Simulation summary

PET-MAD (a learned potential) run on oxygen on a monolayer of Pt on Rh on Ru(0001) at +6% strain finished: Ead of O at 1/4 ML coverage = -2.15 eV, differential Ead of O (θ from 1/4 to 1/2 ML) = -1.58 eV, O adsorption energy (θ = 1/2 → 1 ML) = -0.502 eV, perpendicular O vibrational frequency at 1/4 ML = 390 cm^-1
HSE06 (CP2K, on relaxed structures) run on interfacial Si hop in Si(001)/SiO₂ at ε = -0.1% (model B, path O-Si⁴⁺-O around site 1, θ(Si-O-Si) = 123°, 150°) finished: ΔEf referenced to the same atom in the Si crystal = 6.66 eV, reaction energy of the hop = -3.95 eV
r2SCAN (PySCF) run on insertion of C(OH)(CH₃) into the H₃C–GeH₃ bond finished: energy of the insertion transition state relative to the free reactants = 51.39 kJ mol⁻¹, ΔE of reaction = -234.52 kJ mol⁻¹, triplet energy of the inserting species relative to its singlet = 83.94 kJ mol⁻¹
PET-MAD (a learned potential) run on P hopping along Si³⁺-O-Si⁴⁺ at a Si(110)/SiO2 interface, model A (across 19: Si-O-Si 143°) at -1.2% strain finished: reaction energy of the hop = 0.272 eV, energy barrier for the hop = 0.546 eV